Computed values

1. bare C54-TiSi2(001), surface Ti atom (bonded to H and 8 Si, and to Se of the adsorbate; level with the adsorbate-free surface's top heavy atom) beside reacted H2Se (split into HSe (on Si and Ti) and H (on Si and Ti)), coverage 0.64 per nm²: RPBE ΔSCF on r²SCAN+rVV10 geometries (remark: its lab check passed, but had no case like this; the thin slab distorts; the surface is metastable, as it has a lower form; other products may be lower) XPS chemical shift of Ti 2p3/2 from the substrate component 0.57 eV
2. hydroxylated anatase TiO₂(001) slab with 4.7 terminally bound OH per nm² of surface, Ti atom (in C12H30N3Ti; bonded to 3 N, and to O of the surface) of the adsorbed product of the step O-H* + Ti(NEt2)4 → O-Ti(NEt2)3* + HNEt2, adsorbed at an areal density of 0.78/nm²: PBEsol ΔSCF on r²SCAN+rVV10 geometries (remark: its lab check passed, but had no case like this; the real surface's full reconstruction is left out; the product may have lower forms; less sure for a transition metal in a compound) XPS chemical shift of Ti 2p3/2 from the substrate component -2.54 eV
3. clean TiN(100), surface Ti atom (bonded to 5 N, and to C of the adsorbate; 0.1 Å below the adsorbate-free surface's top heavy atom; one of 2 alike) beside intact adsorbed BMe3, adsorbed at an areal density of 0.86/nm²: RPBE ΔSCF on r²SCAN+rVV10 geometries (remark: its lab check passed, but had no case like this) XPS chemical shift of Ti 2p3/2 from the substrate component 0.04 eV